Computed values

boron on Si sites in the tetragonal WSi2(110) / Ti-terminated TiN(111) coincidence interface, Si-site substitutional solute 0.5 Å off the interface plane, 1 solute per 0.71 nm², 4:9 surface-cell ratio, 0.2° in-plane rotation, TiN under 1.2% and 0.4% strain by r²SCAN (remark: not checked against measurements; an idealized interface, with no sites tried inside the TiN) → segregation energy from a substitutional site in bulk WSi2 (negative if bound) -0.37 eV